A Be–Fe defect pair (Be_i–Fe_Ga) in wurtzite gallium nitride (No. 186) (charge +2, Cs symmetry, local vibrational mode: the 5th highest of 5, in a phonon gap) was studied in r2SCAN, where its fractional contribution to the mode's kinetic energy from the larger contributor of 2 nitrogen atoms 1.68 Å from the defect's beryllium equals 0.36, its mode kinetic energy fraction on N at 1.68 Å from the defect Be atom (lower value of 2 such neighbors) equals 0.23, its kinetic energy distribution (KED) fraction for the Be atom in the defect equals 0.15, its modal KE fraction (N neighbour, 1.66 Å from defect Be) equals 0.07, its greater of the fractional contributions to the mode kinetic energy from the 2 Ga neighbours 2.27 Å away from the Be of the defect equals 0.06 and its kinetic energy fraction of the mode localized on the smaller contributor of the 2 Ga neighbors at 2.27 Å from the defect Be equals 0.04.